First-principles data

We ran PBEsol on Si: silicon with 2 Sb added and 1 Si removed, in charge state +1, structure c4d7b1 and found that its energy relative to the starting structure is 0.34 eV.